thermal Ru ALD on Ru(0001) with Ru(hfac)2(CO)2 as the precursor and (CH3)3CNH2 as the co-reactant, doses: 10 Pa for 2 s then 100 Pa for 10 s, with 5 s purges, hfac: hexafluoroacetylacetonate
functional: a mean-field microkinetic model on rev-vdW-DF2 (worse than guessing on published processes)
remark: this model missed its lab check; the model has no sink for the precursor's carbon, so any that stays limits growth; no growth of Ru, with solid C favoured; that may be false, as this functional puts deposition too far uphill
net Ru growth per cycle (100 °C): 0.00 atoms/nm²
net Ru growth per cycle (200 °C): 0.00 atoms/nm²
net Ru growth per cycle (300 °C): 0.00 atoms/nm²
net Ru growth per cycle (400 °C): 0.00 atoms/nm²